Calculated properties

Q: What does PBEsol on HSE06 geometries give for interstitial H (charge +1; 4.8 Å into the 4H-SiC from the interface; nearest its centre are H at 0.0 Å, C at 1.1 Å and Si at 1.8 Å) in a stack of model of the nitrided SiO2–4H-SiC(11-20) interface (remark: atoms' shifts narrowly missed their lab check; one small model of the interface)?
A: The defect-induced initial-state ΔE_B(C 1s) for one atom at a distance of 1.1 Å from the defect center is 1.55 eV, the defect-induced initial-state ΔE_B(Si 2p) for one atom at a distance of 1.8 Å from the defect center is 0.98 eV, the defect-induced initial-state ΔE_B(Si 2p) for one atom at a distance of 1.9 Å from the defect center is 0.85 eV, the defect-induced initial-state ΔE_B(C 1s) for one atom at a distance of 2.1 Å from the defect center is 0.62 eV, the defect-induced initial-state ΔE_B(C 1s) for one atom at a distance of 2.2 Å from the defect center is 0.58 eV and the defect-induced initial-state ΔE_B(Si 2p) for one atom at a distance of 2.2 Å from the defect center is 0.59 eV.